Computed values

According to r2SCAN, ZnTe (F-43m) (tensile axis ∥ [100], all other σ_ij = 0) has a d(Zn–Te) of the most stretched bond at tensile strain ε = 27.5% of 2.817 angstrom.